[r2SCAN] Mg3CdO4 [Pmn21]: elastic tensor component C11 = 181 GPa, elastic tensor component C12 = 99.9 GPa, elastic tensor component C13 = 93.5 GPa, elastic tensor component C22 = 179 GPa, elastic tensor component C23 = 92.4 GPa, elastic tensor component C33 = 158 GPa
[r2SCAN] MgCdS2 [Cm]: elastic tensor component C44 = 25.1 GPa, elastic tensor component C55 = 20.3 GPa, elastic tensor component C66 = 13.9 GPa, elastic tensor component C15 = 3.1 GPa, elastic tensor component C25 = 6.9 GPa, elastic tensor component C35 = -10.4 GPa
[r2SCAN] MgGaAlS₄ [I4̄]: elastic tensor component C16 = -2.5 GPa
[r2SCAN+rVV10 and r2SCAN] ZnSnSbP [Cc]: elastic tensor component C44 = 45.3 GPa, elastic tensor component C55 = 45.4 GPa, elastic tensor component C66 = 23.2 GPa, elastic tensor component C15 = 0.1 GPa, elastic tensor component C25 = 0.1 GPa, elastic tensor component C35 = 0.0 GPa
[r2SCAN] RbSb(SO₄)F₂ [Pna2₁]: elastic tensor component C44 = 15.2 GPa, elastic tensor component C55 = 8.9 GPa, elastic tensor component C66 = 7.6 GPa
[r2SCAN] HfNiGe [F4̄3m]: elastic tensor component C11 = 275 GPa, elastic tensor component C12 = 98.4 GPa, elastic tensor component C44 = 96.3 GPa
[r2SCAN] Y₃GaO₆ [Cmc2₁]: elastic tensor component C44 = 60.9 GPa, elastic tensor component C55 = 54.0 GPa, elastic tensor component C66 = 50.3 GPa
[r2SCAN+rVV10 and r2SCAN] Rb3SmP2S8 [P21]: elastic tensor component C46 = 1.8 GPa